Ru₃B₂ (space group P6̄2m) by r2SCAN => formation energy -0.24 eV/atom
MnPt (space group P4/mmm) by r2SCAN => G 95 GPa, tensile modulus 242 GPa
WNiB₂ (space group Cmcm) by r2SCAN => mass per unit volume 12.11 g/cc, energy above the convex hull of competing phases 117 meV atom⁻¹, atomisation energy per atom 6.50 eV/atom, density of states at the Fermi energy 0.29 per eV per atom
rutile stannic oxide(100) by r2SCAN => surface energy γ 1.46 J/m2
Li2BeO2 (space group Ibam) by r2SCAN => bulk modulus B_0 113 GPa
Cu₄Te₂BrCl (space group I4̄2m) by r2SCAN => formation energy -0.26 eV/atom
tin monotelluride (SnTe) (space group P2₁3) by HSE06 => computed band-gap energy 1.24 eV [expt.: SnTe (NaCl type, Fm-3m): band gap = 0.3 eV]
NaCu₂AsSe₄ (space group I4̄2m) by r2SCAN+rVV10 => formation energy -0.36 eV/atom